[optB88-vdW] Y2Pd5Cu5 (Pmmm), Zr substituting for Y (18-fold site), 1 in 4 (remark: doubtful: it includes the strain energy of another functional's geometry): substitutional energy = 1.4 eV
[MACE-MPA-0 (machine-learned potential)] PZT 50/50 (R3m), gold-for-lead substitution (site 2 of 2), 1 in 8: substitutional energy = 3.6 eV
[DFT (PBEsol)] germanium diselenide (I4̄2d), tin-for-germanium substitution, 1 in 10: substitutional energy = -0.1 eV
[r²SCAN+SOC] Sc₂TeSe (R3m), phosphorus-for-tellurium substitution, 1 in 7 (remark: doubtful: it includes the strain energy of another functional's geometry): substitutional energy = -0.3 eV